Simulation summary

Crystal; System; Functional; Remark; Result
α-cristobalite SiO2(101) with 4.9 single silanols per nm²; "band of the bend of CH bonded to two C and Ru (mixed with the C-C stretch of CH bonded to two C and Ru; the highest in wavenumber of 5 such; 2 modes per cell) at the reacting site before the step O-Ru(C5H5)* + H2O + H2O → O-Ru(OH)* + CpH + H2O (earlier: RuCp2 binds at O-H and loses Cp as CpH), 1.6 nm² cell"; rev-vdW-DF2; such values missed their lab check in r2SCAN+rVV10; intensity-weighted average harmonic wavenumber 1377 cm-1
a-InGaZnO4 (6.9 OH/nm²); band of the O-H stretch of OH bonded to Ga (one mode per cell) at the reacting site before the step O-H* + HfCl4 → O-HfCl3* + HCl, computational cell 1.2 nm² in area; rev-vdW-DF2; "such values missed their lab check in r2SCAN+rVV10; one small patch, and a learned potential made the glass"; harmonic frequency ω 3670 cm-1
ferroelectric orthorhombic hafnia; O interstitial next to an O interstitial, charge +2, at a 3-fold site of O, C1 symmetry, local vibrational mode: the highest of 3, mainly a stretch of O-O; r2SCAN; its lab check passed, but had no case like this; "harmonic frequency ω 957 cm-1; harmonic frequency for ¹⁸O substituted for ¹⁶O on one nearby O plus the defect O (of 3) with the shortest nearest-neighbor distance 928 cm-1; harmonic wavenumber after ¹⁶O → ¹⁸O isotope substitution at an O site 1.46 Å from the defect O atom 934 cm-1"